Crystal	System	Method	Remark	Result
neutral hydrolysis of the Si–O bond in SiF3-OPO(OH)2 (a cluster model of phosphosilicate glass) in aqueous solution	model with 3 extra explicit waters, reacting associatively in pure water	ωB97M-V/SMD//B3LYP-D4	this method missed its lab check	Gibbs free energy barrier at 25 °C (largest rise from the reactants or any preceding minimum) 20.9 kJ mol⁻¹; decadic logarithm of the Eyring–Polanyi rate per bond in s⁻¹ at 25 °C in neat water 9.1
acid hydrolysis of the Si–Cl bond in Si(SiH3)3–Cl (a cluster model of halogen-etched silicon) by H3O⁺ in aqueous solution	no further explicit waters, etchant at 1 mol/L, direct path with no adduct	ωB97M-V/SMD//B3LYP-D4	this method missed its lab check; with so few waters the barrier may be far off	Gibbs free energy barrier at 25 °C (largest rise from the reactants or any preceding minimum) 189.9 kJ mol⁻¹; common logarithm of the transition-state theory (TST) rate per bond per second in 1 molar etchant at 25 °C -20.5; Eyring log(k_2/M⁻¹ s⁻¹) per bond at 25 °C and infinite dilution -20.5
the aqueous cleavage of the Ge-Si bond of Ge(OH)3-SiH3 (a cluster model of SiGe) by F⁻ with NH4⁺	3 further explicit waters, etchant at 1 mol/L, its parts already together, an alternative to the lowest path found, associative path	LC-ωPBE-D3(BJ)/SMD//B3LYP-D4	this method missed its lab check; ωB97M-V's barriers for Ge and SiGe are far above those from measured etch rates	Gibbs free energy barrier at 25 °C (largest rise from the reactants or any preceding minimum) 162.0 kJ mol⁻¹
the aqueous cleavage of the Ge-Si bond of Ge(SiH3)3-SiH3 (a cluster model of SiGe) by water (helped by H3PO4)	3 further explicit waters, etchant at 1 mol/L, direct path with no adduct	LC-ωPBE-D3(BJ)/SMD//B3LYP-D4	this method missed its lab check; ωB97M-V's barriers for Ge and SiGe are far above those from measured etch rates	Gibbs free energy barrier at 25 °C (largest rise from the reactants or any preceding minimum) 200.5 kJ mol⁻¹; common logarithm of the transition-state theory (TST) rate per bond per second in 1 molar etchant at 25 °C -22.3
cleavage by aqueous H2F3⁻ of the Si–O bond in the PSG cluster model Si(OH)3-OPO(OH)2	microsolvated by 3 extra waters, 1 mol/L etchant, associative route	ωB97M-V/C-PCM//B3LYP-D4	this method missed its lab check	Gibbs free energy barrier at 25 °C (largest rise from the reactants or any preceding minimum) 41.2 kJ mol⁻¹; common logarithm of the transition-state theory (TST) rate per bond per second in 1 molar etchant at 25 °C 5.6
aqueous-phase oxidation of SiH2(GeH3)-GeH3 (a model cluster for SiGe) with Br2 at the Si-Ge bond	oxidation in a single elementary step, 1 molar etchant, 3 more waters included explicitly	LC-ωPBE-D3(BJ)/SMD//B3LYP-D4	this method missed its lab check; ωB97M-V's barriers for Ge and SiGe are far above those from measured etch rates	Gibbs free energy barrier at 25 °C (largest rise from the reactants or any preceding minimum) 116.9 kJ mol⁻¹; common logarithm of the transition-state theory (TST) rate per bond per second in 1 molar etchant at 25 °C -7.7
the aqueous cleavage of the Ge-H bond of GeH(SiH3)2-H (a cluster model of SiGe) by HF2⁻ with NH4⁺	3 further explicit waters, etchant at 1 mol/L, its parts already together, direct path with no adduct	PBE0-D3(BJ)/SMD//B3LYP-D4	this method missed its lab check; ωB97M-V's barriers for Ge and SiGe are far above those from measured etch rates	Gibbs free energy barrier at 25 °C (largest rise from the reactants or any preceding minimum) 132.1 kJ mol⁻¹; log10 of the Eyring rate constant per bond (s⁻¹) at 25 °C and 1 M preassociated etchant -10.4
Si–N bond cleavage by HF together with H3O⁺ in the silicon nitride cluster model SiF3-NHSiF3 in aqueous solution	associative mechanism, 3 additional explicit waters, preformed etchant complex at 1 mol/L	ωB97M-V/C-PCM//B3LYP-D4	this method missed its lab check; rough, as its top isn't a saddle; ωB97M-V's Si-N barriers are far below those from measured etch rates	Gibbs free energy barrier at 25 °C (largest rise from the reactants or any preceding minimum) 51.6 kJ mol⁻¹; log10 of the Eyring rate constant per bond (s⁻¹) at 25 °C and 1 M preassociated etchant 3.8
Si-H oxidation in SiH2(SiH3)-H by H2O2 with HF in water (Si cluster model)	+3 explicit H2O, [etchant] = 1 mol/L, preassociated, alternative to the lowest path, single-step oxidation	DLPNO-CCSD(T)/CBS//B3LYP-D4 plus ωB97M-V/SMD solvation	this method missed its lab check	Gibbs free energy barrier at 25 °C (largest rise from the reactants or any preceding minimum) 143.9 kJ mol⁻¹
the aqueous cleavage of the Ge-O bond of Ge(OH)2F-OSiH3 (a cluster model of SiGe's oxide) by H3PO4	3 further explicit waters, etchant at 1 mol/L, associative path	ωB97M-V/C-PCM//B3LYP-D4	this method missed its lab check	Gibbs free energy barrier at 25 °C (largest rise from the reactants or any preceding minimum) 72.6 kJ mol⁻¹; common logarithm of the transition-state theory (TST) rate per bond per second in 1 molar etchant at 25 °C 0.1
HF2⁻ attack on Si(SiH3)3–Cl (molecular model of silicon after a halogen etch) in water with rupture of the Si–Cl bond	no further explicit waters, etchant at 1 mol/L, associative path	r2SCAN-D4/SMD//B3LYP-D4	this method missed its lab check; rough, as its top isn't a saddle; with so few waters the barrier may be far off	Gibbs free energy barrier at 25 °C (largest rise from the reactants or any preceding minimum) 24.4 kJ mol⁻¹; common logarithm of the transition-state theory (TST) rate per bond per second in 1 molar etchant at 25 °C 8.5
H3PO4-promoted aqueous hydrolysis of the Si-Si bond of SiH(SiH3)F-SiH3 (Si cluster model)	3 additional explicit waters, etchant concentration 1 mol/L, associative mechanism, alternative to the lowest-energy path located	ωB97M-V/C-PCM//B3LYP-D4	this method missed its lab check	Gibbs free energy barrier at 25 °C (largest rise from the reactants or any preceding minimum) 109.0 kJ mol⁻¹
aqueous Si-Si bond oxidation reaction Si(SiH3)F2-SiH3 + H2O2 (cluster model of silicon)	cluster-continuum, 1 added explicit waters, etchant at 1 M, stepwise oxidative path	ωB97M-V/SMD//B3LYP-D4	this method missed its lab check	Gibbs free energy barrier at 25 °C (largest rise from the reactants or any preceding minimum) 98.7 kJ mol⁻¹; common logarithm of the transition-state theory (TST) rate per bond per second in 1 molar etchant at 25 °C -4.5; Eyring log(k_2/M⁻¹ s⁻¹) per bond at 25 °C and infinite dilution -4.5
the aqueous cleavage of the Ti-O bond of Ti(OH)3-OTi(OH)3 (a cluster model of TiO2) by HF	2 further explicit waters, etchant at 1 mol/L, a path on which the metal first binds the new group	LC-ωPBE-D3(BJ)/SMD//B3LYP-D4	this method missed its lab check; the metal has fewer neighbors than in many solids, so may react far more easily than its film; the metal may hold too few waters; ωB97M-V's barriers on metals are below measured ones; forms with a further bridge, which can be much lower, were left out	Gibbs free energy barrier at 25 °C (largest rise from the reactants or any preceding minimum) 46.1 kJ mol⁻¹; common logarithm of the transition-state theory (TST) rate per bond per second in 1 molar etchant at 25 °C 4.7
the aqueous cleavage of the Si-P bond of SiF3-PH2 (a cluster model of phosphorus-doped silicon) by HF	3 further explicit waters, etchant at 1 mol/L, associative path	ωB97M-V/SMD//B3LYP-D4	this method missed its lab check	Gibbs free energy barrier at 25 °C (largest rise from the reactants or any preceding minimum) 38.3 kJ mol⁻¹; common logarithm of the transition-state theory (TST) rate per bond per second in 1 molar etchant at 25 °C 6.1; Eyring log(k_2/M⁻¹ s⁻¹) per bond at 25 °C and infinite dilution 6.1
aqueous-phase hydrolysis of the In-O linkage by water in the InF2(H2O)-OIn(OH)2(H2O) cluster representing In2O3	3 extra explicit H2O, pure water, hydrolysis reaction	PBE0-D3(BJ)/SMD//B3LYP-D4	this method missed its lab check; the metal has fewer neighbors than in many solids, so may react far more easily than its film; the metal may hold too few waters; ωB97M-V's barriers on metals are below measured ones; forms with a further bridge, which can be much lower, were left out	Gibbs free energy barrier at 25 °C (largest rise from the reactants or any preceding minimum) 37.3 kJ mol⁻¹; decadic logarithm of the Eyring–Polanyi rate per bond in s⁻¹ at 25 °C in neat water 6.3